Within DFT-PBEsol, the SrBiAs(001) surface (space group Cmcm, orthorhombic) (4.3 Å film) is found to have a surface energy of 0.53 J/m².
the TaPd₂(001) surface (space group I4/mmm, tetragonal) (16.7 Å film) was studied in DFT-r2SCAN, where its surface energy equals 2.18 J/m².
the V₅CoPt₄(110) surface (space group P4/mmm, tetragonal) (5.6 Å film) was studied in DFT-HSE06 (remark: doubtful: it includes the strain energy of another functional's geometry), where its surface energy equals 2.87 J/m².
When TaC (phase not stated) is measured, the mean surface energy is 1.29 J/m² (1373 K). Within DFT-r2SCAN, the rock-salt tantalum(IV) carbide(001) surface (space group Fm3̄m, cubic) (4.4 Å film) is found to have a surface energy of 1.82 J/m².
the NbCu₂(100) surface (space group I4/mmm, tetragonal) (8.1 Å film) was studied in DFT-r2SCAN, where its surface energy equals 2.23 J/m².
the AuSn₂Sb(112̄0) surface (space group R3̄m, rhombohedral) (8.4 Å film) was studied in LDA (VWN) (remark: doubtful: it includes the strain energy of another functional's geometry), where its surface energy equals 0.69 J/m².
The (110) surface of Ga2GeS (space group I-42d) (4.0 Å film) was studied in DFT-PBEsol, where its surface energy equals 0.50 J/m².
Within DFT-r2SCAN, the ordered Ta₀.₅Nb₀.₅W₀.₅Mo₀.₅(110) surface (space group F4̄3m, cubic) (6.8 Å film) is found to have a surface energy of 2.98 J/m².
Within DFT-PBEsol, the BaNiSi(001) surface (space group Cmce, orthorhombic) (3.8 Å film) is found to have a surface energy of 1.15 J/m².
Within DFT (LDA), the MoRuAl(110) surface (space group I4mm, tetragonal) (8.3 Å film) (remark: doubtful: it includes the strain energy of another functional's geometry) is found to have a surface energy of 2.75 J/m².
Within DFT-HSE06, the (001) surface of Ca3TaN3 (space group Cmcm) (7.6 Å film) is found to have a surface energy of 0.82 J/m².
Within HISS, the (100) surface of Hf2Au2In (space group P42/mnm) (11.2 Å film) (remark: doubtful: it includes the strain energy of another functional's geometry) is found to have a surface energy of 1.94 J/m².